r2SCAN+U+rVV10 predicts that ZnFeI4 in I-4 has an atomic volume of 36.8 Å^3/atom. r2SCAN predicts that B<sub>3</sub>Ba<sub>4</sub>KO<sub>9</sub> in Ama2 has an atomic volume of 15.7 Å^3/atom.